formula, symmetry, functional, result
monoclinic VCrLa₂S₆, P2₁/c, r2SCAN, magnetisation 0.28 T
Y2SnTe, I41/amd, r2SCAN+rVV10, permittivity at 633 nm (ε1) 5.7; permittivity at 633 nm (ε2) 12
monoclinic PdCd₂Rb₂Cl₈, C2/m, r2SCAN+rVV10, nearest neighbours (Pd–Cl) 2.31 Å; nearest neighbours (Cd–Cl) 2.45 Å; nearest neighbours (Rb–Cl) 3.22 Å
rhombohedral SnIn₃Tl₃Br₈, R3̄m, r2SCAN+rVV10, "electrons per atom (filled shells, Sn 5s) 2.0; band centre from the valence band top (filled shells, Sn 5s) -5.45 eV; electrons per atom (filled shells, Sn 5p) 1.4; electrons per atom (filled shells, Br 4p) 5.4; band centre from the valence band top (filled shells, Br 4p) -2.74 eV"
rhombohedral Ce₃NaRb₃Se₈, R3̄m, HSE06, calculated band gap 1.55 eV
PrZnSn, P63/mmc, r2SCAN, states at the Fermi level 0.19 per eV per atom
tetragonal PdZr₂Hf, P4/mmm, r2SCAN, resistivity times mean free path along worst axis 13.8 ×10⁻¹⁶ Ω m²
orthorhombic Bi₂Sn₂Y₅, Cmce, r2SCAN+rVV10, "electrons per atom (filled shells, Y 4d) 2.0; band centre from the Fermi level (filled shells, Y 4d) -2.21 eV; electrons per atom (filled shells, Sn 5s) 1.3; band centre from the Fermi level (filled shells, Sn 5s) -7.76 eV; electrons per atom (filled shells, Sn 5p) 3.1; band centre from the Fermi level (filled shells, Sn 5p) -2.40 eV"